DFT results

| Formula | Symmetry | lab value | Method | Shear modulus [GPa] | Young's modulus [GPa] | Poisson ratio | Density [g/cm³] | Hydrostatic bulk modulus [GPa] | Universal anisotropy index |
|---|---|---|---|---|---|---|---|---|---|
| BaV2O5 | Pmmn | - | r2SCAN+U | 38.6 | 97.7 | 0.26 | 4.56 | 56.5 | 2.2 |
| LaMgGa | P-62m | - | r2SCAN | 37.2 | 90.4 | 0.22 | 5.03 | 52.8 | 0.37 |
| La4RhIrSe2 | P2/m | - | r2SCAN+rVV10 | 32.1 | 84.1 | 0.31 | 7.64 | 74.7 | 0.54 |
| La2Ir4Ga3Sb | P-4m2 | - | r2SCAN | 38.1 | 105 | 0.38 | 11.6 | 144 | 0.04 |
| Ba4Ag2Ga | R-3m | - | r2SCAN | 11.9 | 29.9 | 0.25 | 5.09 | 20.1 | 0.21 |
| BaScIn | P4/nmm | - | r2SCAN | 18.6 | 46.7 | 0.26 | 4.69 | 32.1 | 0.70 |
| Mn5Si3-type Zr5Si3 | P6_3/mcm | Young's modulus = 220 GPa, density = 5.9 g/cm³ | r2SCAN | 88.4 | 217 | 0.23 | 5.82 | 132 | 0.05 |
| PdGeSbO6 | C2/c | - | r2SCAN | 82.3 | 214 | 0.30 | 6.73 | 167 | 0.37 |
| SrAg3In | Cm | - | r2SCAN | 11.2 | 31.4 | 0.39 | 7.17 | 43.7 | 8.0 |
| HgCdS2 | Pmn21 | - | r2SCAN+rVV10 | 14.5 | 40.3 | 0.39 | 6.18 | 62.2 | 0.25 |
| La2CuIn3 | Pmm2 | - | r2SCAN | 34.9 | 87.6 | 0.25 | 7.09 | 56.0 | 0.70 |
| NiIr3 | C2/m | - | r2SCAN | 183 | 460 | 0.26 | 19.6 | 317 | 0.37 |